{"formula": "reaction Sc(CH₃C(O)CHC(CH₂)O)* → Sc* + CH₃C(O)CHC(CH₂)O* on Al/Sc-terminated Al₃Sc(111)", "xc": "RPBE//rev-vdW-DF2", "remark": "this method puts whole depositions too far uphill", "reaction energy (each species adsorbed separately) [eV]": 1.59}
{"formula": "a-Si₃N₄ slab terminated by NH₂ (4.3 nm⁻²) and NH (4.3 nm⁻²)", "case": "reaction N-[C3H7Cl2Si]* + MoCl5 → N-MoCl4* + [C3H7Cl2Si]Cl at a full inhibitor layer of trichloro(propyl)silane (bound by Si(nPr)Cl3 + H* → SiC3H7Cl2* + HCl; 2.6 per nm²), less one molecule per cell,, 1.16 nm² cell", "xc": "optB88-vdW//r2SCAN+rVV10", "remark": "not checked against measurements; its edge-sharing tetrahedra may be unusually reactive; one patch of a glass that a learned potential made; the slab has a lower form", "reaction energy (from the separated reactants to the adsorbed products) [eV]": -2.07}
{"formula": "Mo(NH)(OH)Cl₂* decomposition to Mo(NH)(OH)Cl* + Cl* over Mo/N-terminated β-Mo₂N(001)", "xc": "RPBE//rev-vdW-DF2", "remark": "this method puts whole depositions too far uphill; the program warned about an electronic state", "reaction energy (each species adsorbed separately) [eV]": 0.24}
{"formula": "the reaction Al(C2H5)3* + RhCl(CO)2* → Al(C2H5)3Cl* + Rh(CO)2* on Al/Rh-terminated RhAl(110)", "xc": "optB88-vdW//rev-vdW-DF2", "remark": "this method puts whole depositions too far uphill", "reaction energy (each species adsorbed separately) [eV]": -0.25}